Q: What does strained cells' stresses (r2SCAN) give for ZnGeAsP in Cc (temperature: 300, bands: hse06, carriers: holes, doping: 19)?
A: The longitudinal elastic stiffness given to AMSET is 143 GPa.